At the DD-r2SCANH level, normal spinel MgAl$_2$O$_4$ shows a theoretical band-gap energy of 9.29 eV.
According to HSE06, Mg6 O8 Si1 (space group #225) has a theoretical band-gap energy of 6.84 eV.
At the HSE06 level, Ca5 Ge3 O11 (space group #2) shows a theoretical band-gap energy of 5.19 eV.
According to r2SCAN, Tb$_2$NiSi$_2$ (terbium nickel silicide) (space group #12) (remark: 4f levels left out) has a theoretical band-gap energy of 0.00 eV.
At the r2SCAN level, Li2CaBr4 (space group C2/m) shows a theoretical band-gap energy of 5.41 eV.
According to HSE06, Li$_2$MgSi (lithium magnesium silicide) (space group #215) has a theoretical band-gap energy of 0.50 eV.
According to DD-RSH-CAM with spin-orbit coupling, Mg$_3$ZnS$_4$ (magnesium zinc sulfide) (space group #31) has a theoretical band-gap energy of 5.23 eV.
At the G0W0 with spin-orbit coupling level, Mg$_2$TaN$_3$ (magnesium tantalum nitride) (space group #36) shows a theoretical band-gap energy of 4.60 eV.
According to r2SCAN+rVV10, ScGa$_2$Te$_4$ (scandium gallium telluride) (space group #166) has a theoretical band-gap energy of 0.00 eV.
According to HSE06, Mg$_3$CdO$_4$ (magnesium cadmium oxide) (space group #8) has a theoretical band-gap energy of 3.39 eV.
According to HSE06, In2 Se1 Te1 (space group #187) has a theoretical band-gap energy of 0.70 eV.
At the HSE06 level, SnSe$_5$ (tin selenide) (space group #12) shows a theoretical band-gap energy of 1.07 eV.
At the HSE06 level, Bi2 O5 Si1 (space group #15) shows a theoretical band-gap energy of 4.12 eV.
According to HSE06, S2 Te4 Zr3 (space group #12) has a theoretical band-gap energy of 0.00 eV.
According to QSGW, MgTiF6 (space group R-3) has a theoretical band-gap energy of 11.24 eV.
According to HSE06, CsPt$_2$S$_3$ (cesium platinum sulfide) (space group #166) has a theoretical band-gap energy of 2.27 eV.
At the HSE06 level, Ge1 O16 Si7 (space group #71) shows a theoretical band-gap energy of 6.73 eV.
According to HSE06, KVO2(SO4)·H2O (space group P21/c) has a theoretical band-gap energy of 4.82 eV.
According to HSE06, YBe2B4O8(BO3) (space group Pna21) has a theoretical band-gap energy of 7.25 eV.
According to PBEsol, intermetallic Ti$_4$ZnBi$_2$ (space group #140) has a theoretical band-gap energy of 0.00 eV.
At the r2SCAN+rVV10 level, Se1 Te3 Tl4 (space group #140) shows a theoretical band-gap energy of 0.00 eV.
At the PBEsol level, Hf$_3$NbAl$_2$C$_2$ (hafnium niobium aluminum carbide) (space group #156) shows a theoretical band-gap energy of 0.00 eV.
At the HSE06 with spin-orbit coupling level, BiGaO3 (space group Pcca) shows a theoretical band-gap energy of 2.90 eV.
According to DD-r2SCANH with spin-orbit coupling, Ag2WS4 (space group I-42m) has a theoretical band-gap energy of 2.27 eV.